PET-MAD-S 1.6 (machine-learned potential) gives orthorhombic AuCa$_{2}$Cu (Amm2) a bulk elastic modulus of 43 GPa.